Calculated properties

Compound & Symmetry & Case & Theory & Grain-interior phonon thermal conductivity parallel to a at 100 nm grain size [W m-1 K-1] & Intragrain lattice thermal conductivity along b for a grain size of 100 nm [W m-1 K-1] & Lattice thermal conductivity along the c axis within a single 100 nm grain [W m-1 K-1] \\
\hline
Ca$_3$In$_2$As$_4$ & Pnnm & 600 K & r²SCAN+rVV10 & 0.61 & 0.78 & 1.3 \\